Calculated properties

nickel monosilicide [Pnma, orthorhombic], free-standing 0.67 nm thick (010) film, 4-atomic-layer slab, ordered N adsorption on the top side at a coverage of 3.5 × 10¹⁴ atoms/cm², conduction along [001] at 300 K by PBEsol on rescaled r²SCAN geometries (remark: not checked against measurements) → ballistic conductance per width (Fermi level shifted by -0.2 eV) 3.16 G₀/nm, ballistic conductance per width (Fermi level shifted by -0.1 eV) 2.67 G₀/nm, ballistic conductance per width (Fermi level shifted by +0.1 eV) 3.05 G₀/nm, ballistic conductance per width (Fermi level shifted by +0.2 eV) 3.04 G₀/nm
(2×1)-reconstructed Si0.5Ge0.5(100) with each dimer atom capped by one Cl, reaction B2H6 → B2H5* + H*, 1.22 nm² supercell, gas pressure 10 Pa by transition-state theory on ωB97M-V//r²SCAN+rVV10 (remark: r2SCAN+rVV10 missed its lab check on sticking probabilities; a lower path may exist; one random arrangement of the alloy; with estimated vibrations) → log10 of the rate constant of the reaction from the adsorbed state in s⁻¹ (250 °C) -9.1
wurtzite aluminium nitride [P63mc, hexagonal], carbon interstitial (C_i), charge -2, Cs symmetry, local vibrational mode: the 2nd highest of 2 by RPBE at r²SCAN's lattice (remark: may lie within the host's longitudinal optical band) → harmonic wavenumber 898 cm-1
zinc-blende gallium monoarsenide [F-43m, cubic], magnesium-on-gallium substitution (Mg_Ga) by HSE06 (remark: not checked against measurements) → highest stable charge 0.00 e, lowest stable charge -1 e